First-principles data

* La3Ni (space group Cmcm): DFT (r2SCAN) η of the EFG at Ni 0.19
* AuPdRhNb (space group No. 119): DFT (r2SCAN) gold electric field gradient (Vzz) -13.7 ×10²¹ V/m², η of the EFG at Au 0.00
* AuCoV4C2 (space group No. 187): DFT (r2SCAN) magnitude of the Au quadrupole coupling constant 228 MHz, highest ν_NQR(Au) 114 MHz, carbon electric field gradient (Vzz) 0.07 ×10²¹ V/m², η of the EFG at C 0.11
* HfS2O8 (space group No. 62), at 300 K: DFT (r2SCAN) lattice thermal conductivity κL 1.5 W/mK, monoisotopic lattice thermal conductivity 1.5 W/mK, thermal diffusivity due to phonons 0.66 mm²/s, heat-capacity-weighted anharmonic linewidth (% of frequency) 3.1
* IrFe (space group No. 62): DFT (r2SCAN) iridium electric field gradient (Vzz) -4.86 ×10²¹ V/m², η of the EFG at Ir 0.67, magnitude of the Ir quadrupole coupling constant 96.0 MHz, highest ν_NQR(Ir) 51.4 MHz
* GaAuZr4 (space group No. 124): DFT (r2SCAN) magnitude of the Au quadrupole coupling constant 65.7 MHz, highest ν_NQR(Au) 32.9 MHz
* Ga4CdAs4S (space group No. 160), hole carriers: r2SCAN + SOC (remark: The undoped crystal's own electrons and holes change the coefficient by 10 μV/K or more up to 10¹⁸ per cm³ at 900 K, and the second set's often at heavier doping and lower temperature too. Those values hang on the gap, and on giving electrons and holes the same relaxation time. r2SCAN usually makes a gap too narrow. HSE06 gives these bands a gap of 1.17 eV) (PF/τ)_max (300 K) 3.9 ×10¹⁰ W/(m K² s), (PF/τ)_max (600 K) 14 ×10¹⁰ W/(m K² s), (PF/τ)_max (900 K) 27 ×10¹⁰ W/(m K² s)
* LaPtSi (space group I41md): DFT (r2SCAN) platinum electric field gradient (Vzz) 45.6 ×10²¹ V/m², η of the EFG at Pt 0.05
* Sn2AuMgBa (space group No. 119): DFT (r2SCAN) gold electric field gradient (Vzz) -4.81 ×10²¹ V/m², η of the EFG at Au 0.00, magnitude of the Au quadrupole coupling constant 63.6 MHz, highest ν_NQR(Au) 31.8 MHz
* WO8P2 (space group No. 12), Ta_W, in the growth that favours it most: r2SCAN+rVV10 with HSE06 band edges formation energy ΔEf with the Fermi level at the center of the bandgap 1.64 eV
* TaCoPd2 (space group Amm2): r2SCAN + SOC magnetocrystalline anisotropy K 0.030 MJ/m³, magnetocrystalline energy 0.011 meV per magnetic atom
* Co3Rh2Pt2 (space group C2/m): r2SCAN + SOC Rh orbital moment for magnetization along the b axis 0.052 μB, Pt orbital moment for magnetization along the b axis 0.095 μB, m_orb(Rh) for M ∥ [1 0 0.01] 0.051 μB, m_orb(Pt) for M ∥ [1 0 0.01] 0.096 μB
* ZnPt2Si2 (space group No. 12): DFT (r2SCAN) platinum electric field gradient (Vzz) 16.0 ×10²¹ V/m², η of the EFG at Pt 0.80
* CsSb2S4 (space group No. 2): HSE06 + SOC intrinsic Seebeck coefficient along the least conductive principal axis at 900 K 53 μV/K
* Pt2PdF9 (space group No. 5): DFT (r2SCAN) hole effective mass mh* at 4° to the [10−1] axis 9.9 m0, effective hole mass parallel to b 32 m0, hole effective mass mh* at 6° to the [101] axis 43 m0
* Al3PtCo2Zr3 (space group No. 189): DFT (r2SCAN) mean local plus induced spin moment per Co atom 0.61 μB
* IrNi4V (space group No. 12), 193Ir Mössbauer spectroscopy: DFT (r2SCAN) QS(Ir) 1.40 mm/s, iridium electric field gradient (Vzz) 8.59 ×10²¹ V/m², η of the EFG at Ir 0.59
* AlFeMn2 (space group No. 25): r2SCAN + SOC Fe orbital moment for magnetization along the a axis 0.054 μB, Al orbital moment for magnetization along the a axis -0.002 μB, Fe orbital moment for magnetization along the b axis 0.052 μB, Al orbital moment for magnetization along the b axis -0.001 μB
* BaIn2Se4 (space group I422): r2SCAN+rVV10 one-dimensional r.m.s. amplitude of vibration of barium atoms at 298 K 0.123 Å, one-dimensional r.m.s. amplitude of vibration of indium atoms at 298 K 0.122 Å, one-dimensional r.m.s. amplitude of vibration of selenium atoms at 298 K 0.122 Å
* film of BaAg5(0001) on B(10-11): r2SCAN+rVV10 (remark: this method failed a lab check: work of separation) work of separation (WoS) 2.08 J/m^2
* CuCaBaO3 (space group No. 12): r2SCAN shifted to the HSE06 gap Abbe no. 8.4
* foordite Nb2SnO6, Sn_i, in the growth that favours it most: r2SCAN with HSE06 band edges (remark: further charges may be stable) formation energy in the +2 charge state with the Fermi level at the valence band maximum -0.83 eV
* CuF(OH) bilayer: r2SCAN+rVV10 (remark: this method failed a lab check: normal stiffness) normal stiffness per unit area 393.5 GPa/nm
* Pt2Ru2Ni (space group No. 139): r2SCAN + SOC magnetocrystalline anisotropy K -1.22 MJ/m³, magnetocrystalline energy -0.52 meV per magnetic atom